Relaxed structures from a DFT study of Au on Mo's site at the ⟨100⟩ edge dislocation in Mo (Im-3m)

They can include metastable forms and reference structures, such as a clean host or a free molecule. Learned potentials proposed many of the starting structures, and made any amorphous part.

The defect in the dipole's cell (AuMo587), relaxed in PBEsol with the first 382 atoms held:
588
Lattice="33.1361 0 0 0.0801 30.9729 2.2131 0 0 8.8525" pbc="T T T"
Mo 2.434 0.115 2.214
Mo 15.677 0.063 2.215
Mo 5.752 0.269 2.214
Mo 12.323 0.321 2.215
Mo 9.05 0.395 2.215
Mo 23.997 1.814 2.214
Mo 20.755 1.873 2.214
Mo 27.247 1.895 2.215
Mo 30.522 2.029 2.214
Mo 17.471 2.063 2.214
Mo 0.67 2.172 2.214
Mo 3.99 2.324 2.214
Mo 14.122 2.3 2.215
Mo 7.349 2.524 2.214
Mo 10.694 2.629 2.215
Mo 22.416 4.029 2.215
Mo 25.617 4.036 2.215
Mo 19.206 4.133 2.215
Mo 28.83 4.128 2.214
Mo 15.973 4.303 2.215
Mo 32.056 4.253 2.214
Mo 2.166 4.386 2.214
Mo 5.458 4.538 2.214
Mo 12.685 4.525 2.216
Mo 8.857 4.796 2.215
Mo 24.039 6.228 2.215
Mo 20.884 6.273 2.215
Mo 27.196 6.273 2.215
Mo 17.724 6.394 2.215
Mo 30.359 6.372 2.214
Mo 0.39 6.494 2.215
Mo 3.573 6.622 2.215
Mo 11.289 6.626 2.218
Mo 14.548 6.554 2.215
Mo 6.757 6.777 2.215
Mo 19.416 8.543 2.215
Mo 22.511 8.459 2.215
Mo 25.614 8.457 2.215
Mo 28.721 8.528 2.214
Mo 31.82 8.642 2.214
Mo 16.344 8.687 2.215
Mo 1.76 8.773 2.214
Mo 13.34 8.846 2.216
Mo 4.787 8.926 2.214
Mo 7.712 9.121 2.216
Mo 10.466 9.086 2.216
Mo 21.018 10.728 2.215
Mo 24.078 10.677 2.214
Mo 27.144 10.715 2.214
Mo 30.202 10.817 2.214
Mo 17.98 10.856 2.215
Mo 0.104 10.951 2.214
Mo 14.979 11.032 2.215
Mo 3.113 11.105 2.214
Mo 12.019 11.245 2.215
Mo 6.087 11.284 2.215
Mo 9.059 11.44 2.216
Mo 31.664 13.139 2.214
Mo 16.539 13.212 2.215
Mo 1.531 13.295 2.214
Mo 13.554 13.409 2.215
Mo 4.524 13.46 2.214
Mo 7.526 13.598 2.215
Mo 10.556 13.59 2.215
Mo 33.128 15.487 2.214
Mo 2.993 15.645 2.214
Mo 15.066 15.583 2.214
Mo 6.005 15.781 2.215
Mo 9.036 15.83 2.215
Mo 12.066 15.757 2.214
Mo 1.456 17.835 2.215
Mo 13.58 17.935 2.214
Mo 4.477 17.969 2.215
Mo 10.555 18.044 2.214
Mo 7.514 18.054 2.215
Mo 2.918 20.157 2.215
Mo 12.102 20.246 2.214
Mo 5.977 20.26 2.215
Mo 9.043 20.297 2.214
Mo 4.4 22.446 2.214
Mo 7.506 22.517 2.214
Mo 10.61 22.515 2.213
Mo 2.761 24.602 2.214
Mo 5.925 24.702 2.214
Mo 9.081 24.747 2.214
Mo 12.236 24.702 2.214
Mo 1.064 26.721 2.214
Mo 4.29 26.847 2.214
Mo 13.915 26.841 2.214
Mo 7.504 26.938 2.214
Mo 10.705 26.945 2.214
Mo 32.45 28.802 2.214
Mo 2.599 28.945 2.214
Mo 15.65 28.911 2.214
Mo 5.874 29.08 2.214
Mo 12.366 29.101 2.214
Mo 9.124 29.161 2.214
Mo 17.444 30.911 2.214
Mo 30.687 30.859 2.214
Mo 0.778 0.038 4.427
Mo 4.091 0.192 4.427
Mo 13.983 0.196 4.428
Mo 7.407 0.346 4.428
Mo 10.68 0.395 4.428
Mo 22.375 1.824 4.427
Mo 25.617 1.842 4.427
Mo 19.115 1.961 4.427
Mo 28.881 1.958 4.428
Mo 32.161 2.1 4.427
Mo 2.322 2.247 4.427
Mo 15.801 2.174 4.428
Mo 5.661 2.414 4.427
Mo 12.339 2.514 4.428
Mo 9 2.595 4.428
Mo 24.013 4.018 4.428
Mo 20.811 4.069 4.428
Mo 27.222 4.077 4.428
Mo 17.583 4.215 4.428
Mo 30.44 4.188 4.428
Mo 0.538 4.319 4.428
Mo 14.342 4.405 4.428
Mo 3.791 4.456 4.427
Mo 7.144 4.661 4.428
Mo 10.455 4.899 4.429
Mo 22.459 6.238 4.428
Mo 25.615 6.241 4.428
Mo 19.301 6.326 4.428
Mo 28.774 6.317 4.427
Mo 31.938 6.432 4.428
Mo 16.128 6.475 4.428
Mo 1.97 6.557 4.427
Mo 12.932 6.615 4.43
Mo 5.148 6.69 4.428
Mo 8.415 6.878 4.427
Mo 24.06 8.447 4.428
Mo 20.96 8.493 4.428
Mo 27.167 8.486 4.428
Mo 17.872 8.609 4.428
Mo 30.271 8.582 4.427
Mo 0.225 8.705 4.427
Mo 3.281 8.844 4.428
Mo 14.824 8.769 4.429
Mo 11.86 8.926 4.429
Mo 6.259 9.002 4.428
Mo 9.098 9.301 4.43
Mo 22.546 10.692 4.428
Mo 25.611 10.685 4.427
Mo 19.496 10.786 4.428
Mo 28.675 10.76 4.427
Mo 16.474 10.94 4.428
Mo 31.725 10.88 4.427
Mo 1.613 11.026 4.427
Mo 13.495 11.123 4.428
Mo 4.602 11.191 4.428
Mo 7.555 11.398 4.428
Mo 10.557 11.389 4.429
Mo 0.031 13.216 4.427
Mo 15.046 13.31 4.428
Mo 3.028 13.378 4.427
Mo 6.022 13.54 4.428
Mo 12.062 13.508 4.428
Mo 9.043 13.622 4.428
Mo 1.492 15.567 4.427
Mo 4.498 15.715 4.428
Mo 13.567 15.676 4.427
Mo 7.518 15.821 4.428
Mo 10.553 15.811 4.428
Mo 2.965 17.906 4.428
Mo 5.994 18.022 4.428
Mo 12.071 18.002 4.427
Mo 9.035 18.062 4.428
Mo 4.446 20.214 4.428
Mo 7.51 20.289 4.427
Mo 10.575 20.283 4.427
Mo 2.85 22.392 4.428
Mo 5.954 22.488 4.427
Mo 9.06 22.527 4.427
Mo 12.161 22.481 4.427
Mo 4.346 24.657 4.427
Mo 7.506 24.734 4.427
Mo 10.661 24.736 4.427
Mo 2.68 26.786 4.427
Mo 5.898 26.898 4.427
Mo 12.31 26.905 4.427
Mo 9.107 26.956 4.427
Mo 0.96 28.874 4.427
Mo 4.24 29.016 4.427
Mo 14.005 29.014 4.428
Mo 7.503 29.132 4.427
Mo 10.745 29.151 4.428
Mo 32.342 30.936 4.427
Mo 2.434 0.115 6.641
Mo 15.677 0.063 6.641
Mo 5.753 0.269 6.64
Mo 12.323 0.321 6.641
Mo 9.05 0.395 6.641
Mo 23.997 1.814 6.641
Mo 20.755 1.873 6.64
Mo 27.247 1.895 6.641
Mo 30.522 2.029 6.641
Mo 17.471 2.063 6.641
Mo 0.67 2.172 6.641
Mo 3.99 2.324 6.64
Mo 14.122 2.3 6.641
Mo 7.349 2.524 6.641
Mo 10.694 2.629 6.641
Mo 22.416 4.029 6.641
Mo 25.617 4.036 6.641
Mo 19.206 4.133 6.641
Mo 28.83 4.128 6.641
Mo 15.973 4.303 6.641
Mo 32.056 4.253 6.641
Mo 2.166 4.386 6.641
Mo 5.458 4.538 6.64
Mo 12.685 4.525 6.642
Mo 8.857 4.797 6.641
Mo 24.039 6.228 6.641
Mo 20.884 6.273 6.641
Mo 27.196 6.273 6.641
Mo 17.724 6.394 6.641
Mo 30.359 6.372 6.64
Mo 0.39 6.494 6.641
Mo 3.573 6.622 6.641
Mo 11.289 6.626 6.643
Mo 14.548 6.554 6.642
Mo 6.757 6.777 6.641
Mo 19.416 8.543 6.641
Mo 22.511 8.459 6.641
Mo 25.614 8.457 6.641
Mo 28.721 8.528 6.641
Mo 31.82 8.642 6.64
Mo 16.344 8.687 6.642
Mo 1.76 8.773 6.64
Mo 13.34 8.846 6.643
Mo 4.787 8.926 6.641
Mo 7.712 9.121 6.642
Mo 10.466 9.086 6.643
Mo 21.018 10.728 6.641
Mo 24.078 10.677 6.641
Mo 27.144 10.715 6.64
Mo 30.202 10.817 6.64
Mo 17.98 10.856 6.641
Mo 0.104 10.951 6.64
Mo 14.979 11.032 6.641
Mo 3.113 11.105 6.64
Mo 12.019 11.245 6.641
Mo 6.087 11.284 6.641
Mo 9.059 11.44 6.642
Mo 31.664 13.139 6.64
Mo 16.539 13.212 6.641
Mo 1.531 13.295 6.64
Mo 13.554 13.409 6.641
Mo 4.524 13.46 6.64
Mo 7.526 13.598 6.641
Mo 10.556 13.59 6.641
Mo 33.128 15.487 6.64
Mo 2.993 15.645 6.641
Mo 15.066 15.583 6.64
Mo 6.005 15.781 6.641
Mo 9.036 15.83 6.641
Mo 12.066 15.757 6.641
Mo 1.456 17.835 6.641
Mo 13.58 17.935 6.64
Mo 4.477 17.969 6.641
Mo 10.555 18.044 6.64
Mo 7.514 18.054 6.641
Mo 2.918 20.157 6.641
Mo 12.102 20.246 6.64
Mo 5.977 20.26 6.641
Mo 9.043 20.297 6.64
Mo 4.4 22.446 6.641
Mo 7.506 22.517 6.64
Mo 10.61 22.515 6.64
Mo 2.761 24.602 6.641
Mo 5.925 24.702 6.64
Mo 9.081 24.747 6.64
Mo 12.236 24.702 6.64
Mo 1.064 26.721 6.64
Mo 4.29 26.847 6.64
Mo 13.915 26.841 6.64
Mo 7.504 26.938 6.64
Mo 10.705 26.945 6.64
Mo 32.45 28.802 6.641
Mo 2.599 28.945 6.64
Mo 15.65 28.911 6.64
Mo 5.874 29.08 6.64
Mo 12.366 29.101 6.641
Mo 9.124 29.161 6.64
Mo 17.444 30.911 6.64
Mo 30.687 30.859 6.641
Mo 0.778 0.038 8.854
Mo 4.091 0.192 8.854
Mo 13.983 0.196 8.854
Mo 7.407 0.346 8.854
Mo 10.68 0.395 8.855
Mo 22.375 1.824 8.854
Mo 25.617 1.842 8.854
Mo 19.115 1.961 8.854
Mo 28.881 1.958 8.855
Mo 32.161 2.1 8.854
Mo 2.322 2.247 8.854
Mo 15.801 2.174 8.855
Mo 5.661 2.414 8.854
Mo 12.339 2.514 8.855
Mo 9 2.595 8.855
Mo 24.013 4.018 8.855
Mo 20.811 4.069 8.854
Mo 27.222 4.077 8.854
Mo 17.583 4.215 8.854
Mo 30.44 4.188 8.854
Mo 0.538 4.319 8.854
Mo 14.341 4.405 8.855
Mo 3.791 4.456 8.854
Mo 7.144 4.661 8.855
Mo 10.456 4.897 8.856
Mo 22.459 6.238 8.855
Mo 25.615 6.241 8.855
Mo 19.301 6.326 8.855
Mo 28.774 6.317 8.854
Mo 31.938 6.432 8.855
Mo 16.128 6.475 8.855
Mo 1.97 6.557 8.854
Mo 12.932 6.615 8.857
Mo 5.148 6.69 8.855
Mo 8.415 6.878 8.854
Mo 24.06 8.447 8.855
Mo 20.96 8.493 8.855
Mo 27.167 8.486 8.854
Mo 17.872 8.609 8.855
Mo 30.271 8.582 8.854
Mo 0.225 8.705 8.854
Mo 3.281 8.844 8.854
Mo 14.824 8.769 8.856
Mo 11.86 8.926 8.856
Mo 6.259 9.002 8.855
Mo 9.098 9.301 8.856
Mo 22.546 10.692 8.854
Mo 25.611 10.685 8.854
Mo 19.496 10.786 8.855
Mo 28.675 10.76 8.854
Mo 16.474 10.94 8.855
Mo 31.725 10.88 8.854
Mo 1.613 11.026 8.854
Mo 13.495 11.123 8.855
Mo 4.602 11.192 8.854
Mo 7.555 11.398 8.854
Mo 10.557 11.389 8.855
Mo 0.031 13.216 8.854
Mo 15.046 13.31 8.855
Mo 3.028 13.378 8.854
Mo 6.022 13.54 8.855
Mo 12.062 13.508 8.855
Mo 9.043 13.622 8.855
Mo 1.492 15.567 8.854
Mo 4.498 15.715 8.855
Mo 13.567 15.676 8.854
Mo 7.518 15.821 8.855
Mo 10.553 15.811 8.854
Mo 2.965 17.906 8.854
Mo 5.994 18.022 8.855
Mo 12.071 18.002 8.854
Mo 9.035 18.062 8.854
Mo 4.446 20.214 8.854
Mo 7.51 20.289 8.854
Mo 10.575 20.283 8.854
Mo 2.85 22.392 8.854
Mo 5.954 22.488 8.854
Mo 9.06 22.527 8.854
Mo 12.161 22.481 8.854
Mo 4.346 24.657 8.854
Mo 7.506 24.734 8.854
Mo 10.661 24.736 8.853
Mo 2.68 26.786 8.854
Mo 5.898 26.898 8.854
Mo 12.31 26.905 8.854
Mo 9.107 26.956 8.854
Mo 0.96 28.874 8.854
Mo 4.24 29.016 8.854
Mo 14.005 29.014 8.854
Mo 7.503 29.132 8.854
Mo 10.745 29.151 8.854
Mo 32.342 30.936 8.854
Mo 22.566 12.929 2.215
Mo 25.607 12.919 2.214
Mo 19.54 13.038 2.216
Mo 28.644 13.004 2.216
Mo 24.084 15.14 2.216
Mo 21.053 15.216 2.213
Mo 27.118 15.19 2.212
Mo 30.129 15.329 2.216
Mo 18.054 15.392 2.215
Mo 22.565 17.381 2.213
Mo 25.592 17.369 2.217
Mo 28.595 17.516 2.212
Mo 19.569 17.569 2.212
Mo 31.589 17.679 2.214
Mo 16.583 17.764 2.214
Mo 24.065 19.536 2.19
Mo 21.112 19.732 2.213
Mo 27.031 19.685 2.217
Mo 18.147 19.944 2.209
Mo 30.004 19.871 2.21
Mo 33.014 20.024 2.215
Mo 15.143 20.119 2.214
Mo 28.323 22.049 2.206
Mo 19.802 22.122 2.204
Mo 31.356 22.202 2.213
Mo 1.299 22.332 2.213
Mo 16.783 22.287 2.213
Mo 13.707 22.431 2.212
Mo 26.334 24.201 2.213
Mo 21.82 24.332 2.233
Mo 29.54 24.35 2.21
Mo 18.574 24.418 2.211
Mo 32.727 24.479 2.215
Mo 15.398 24.579 2.214
Mo 24.233 26.197 2.226
Mo 20.433 26.448 2.21
Mo 27.659 26.432 2.216
Mo 30.952 26.585 2.213
Mo 17.149 26.669 2.213
Mo 22.42 28.354 2.215
Mo 25.771 28.454 2.214
Mo 29.134 28.65 2.216
Mo 19 28.674 2.213
Mo 24.071 30.583 2.214
Mo 20.795 30.658 2.215
Mo 27.368 30.705 2.215
Mo 22.668 21.907 2.27
Mo 25.417 21.853 2.285
Mo 24.086 12.909 4.427
Mo 21.049 12.973 4.428
Mo 27.128 12.952 4.427
Mo 18.036 13.118 4.428
Mo 30.157 13.067 4.427
Mo 25.603 15.15 4.427
Mo 22.568 15.161 4.427
Mo 19.553 15.299 4.427
Mo 28.624 15.258 4.427
Mo 31.628 15.407 4.427
Mo 16.56 15.488 4.427
Mo 24.078 17.364 4.427
Mo 27.1 17.43 4.427
Mo 21.06 17.465 4.427
Mo 30.092 17.598 4.428
Mo 18.077 17.666 4.427
Mo 33.089 17.759 4.428
Mo 15.087 17.856 4.427
Mo 22.565 19.58 4.426
Mo 25.566 19.57 4.428
Mo 28.518 19.782 4.427
Mo 19.635 19.855 4.426
Mo 31.507 19.948 4.427
Mo 16.651 20.032 4.427
Mo 1.395 20.094 4.428
Mo 13.626 20.188 4.427
Mo 24.029 21.653 4.426
Mo 26.893 21.968 4.427
Mo 21.24 22.05 4.425
Mo 29.849 22.13 4.428
Mo 18.285 22.204 4.426
Mo 32.895 22.27 4.428
Mo 15.248 22.364 4.426
Mo 24.685 24.116 4.428
Mo 27.966 24.285 4.427
Mo 20.171 24.359 4.425
Mo 31.145 24.417 4.428
Mo 1.18 24.542 4.427
Mo 16.99 24.499 4.427
Mo 13.82 24.648 4.427
Mo 22.645 26.079 4.426
Mo 25.958 26.32 4.427
Mo 29.328 26.517 4.427
Mo 18.78 26.571 4.427
Mo 32.582 26.654 4.427
Mo 15.539 26.759 4.427
Mo 24.114 28.394 4.427
Mo 20.774 28.466 4.427
Mo 27.46 28.559 4.428
Mo 30.798 28.726 4.428
Mo 17.319 28.799 4.427
Mo 22.438 30.585 4.427
Mo 25.715 30.631 4.427
Mo 19.135 30.779 4.427
Mo 29.029 30.782 4.428
Mo 22.566 12.929 6.64
Mo 25.607 12.919 6.64
Mo 19.54 13.037 6.64
Mo 28.644 13.004 6.638
Mo 24.084 15.14 6.637
Mo 21.054 15.216 6.641
Mo 27.118 15.189 6.642
Mo 30.129 15.329 6.639
Mo 18.054 15.391 6.639
Mo 22.565 17.381 6.64
Mo 25.592 17.368 6.638
Mo 28.595 17.515 6.643
Mo 19.569 17.569 6.641
Mo 31.589 17.68 6.641
Mo 16.583 17.764 6.641
Mo 21.112 19.732 6.639
Mo 27.031 19.685 6.638
Mo 18.147 19.944 6.644
Mo 30.005 19.871 6.646
Mo 33.015 20.024 6.641
Mo 15.143 20.119 6.639
Mo 22.665 21.904 6.581
Mo 25.416 21.855 6.568
Mo 28.322 22.048 6.648
Mo 19.801 22.123 6.647
Mo 31.356 22.201 6.642
Mo 1.299 22.332 6.642
Mo 16.782 22.287 6.64
Mo 13.707 22.43 6.641
Mo 26.333 24.201 6.641
Mo 21.82 24.331 6.617
Mo 29.539 24.35 6.645
Mo 18.574 24.418 6.642
Mo 32.727 24.479 6.64
Mo 15.398 24.578 6.639
Mo 24.233 26.197 6.629
Mo 20.434 26.448 6.642
Mo 27.659 26.432 6.639
Mo 30.952 26.585 6.642
Mo 17.15 26.669 6.642
Mo 22.42 28.354 6.639
Mo 25.771 28.454 6.641
Mo 29.134 28.65 6.639
Mo 19 28.674 6.641
Mo 24.071 30.584 6.64
Mo 20.794 30.658 6.639
Mo 27.368 30.705 6.64
Mo 24.066 19.535 6.663
Mo 24.086 12.912 8.853
Mo 21.049 12.971 8.854
Mo 27.128 12.95 8.853
Mo 18.036 13.12 8.854
Mo 30.156 13.069 8.853
Mo 25.604 15.149 8.853
Mo 22.566 15.158 8.853
Mo 19.55 15.293 8.854
Mo 28.628 15.251 8.853
Mo 31.631 15.408 8.853
Mo 16.559 15.488 8.854
Mo 24.077 17.328 8.853
Mo 21.052 17.447 8.853
Mo 27.105 17.416 8.853
Mo 30.092 17.596 8.854
Mo 18.076 17.666 8.853
Mo 33.088 17.761 8.854
Mo 15.086 17.858 8.853
Mo 22.55 19.54 8.853
Mo 25.573 19.524 8.853
Mo 28.513 19.786 8.853
Mo 19.637 19.86 8.853
Mo 16.653 20.037 8.853
Mo 31.504 19.951 8.854
Mo 1.395 20.094 8.854
Mo 13.627 20.188 8.853
Au 24.057 21.736 8.852
Mo 21.343 22.043 8.852
Mo 26.789 21.966 8.853
Mo 29.809 22.13 8.854
Mo 18.326 22.207 8.852
Mo 32.887 22.269 8.854
Mo 15.257 22.364 8.853
Mo 20.201 24.338 8.852
Mo 24.613 24.267 8.855
Mo 27.954 24.274 8.853
Mo 31.143 24.413 8.854
Mo 1.18 24.541 8.853
Mo 16.996 24.496 8.853
Mo 13.821 24.648 8.853
Mo 22.618 26.094 8.852
Mo 25.993 26.337 8.854
Mo 29.319 26.514 8.854
Mo 18.789 26.563 8.853
Mo 32.58 26.652 8.853
Mo 15.541 26.758 8.854
Mo 24.11 28.393 8.853
Mo 20.77 28.471 8.853
Mo 27.471 28.563 8.854
Mo 30.801 28.726 8.854
Mo 17.322 28.799 8.853
Mo 22.438 30.585 8.853
Mo 25.716 30.631 8.854
Mo 19.137 30.78 8.853
Mo 29.029 30.781 8.854
